Computed values

Calculations on TiNb$_2$Si$_3$Ge$_3$ (C2, No. 5) with optB88-vdW (remark: doubtful: it includes the strain energy of another functional's geometry) yield an energy of mixing from TiNb2Ge6 and TiNb2Si6 in the C222 structure of 26.48 meV/atom.
With optB88-vdW, we obtain for TiNb$_2$SiGe$_5$ (C2, No. 5) (remark: doubtful: it includes the strain energy of another functional's geometry) an energy of mixing from TiNb2Ge6 and TiNb2Si6 in the C222 structure of 12.93 meV/atom.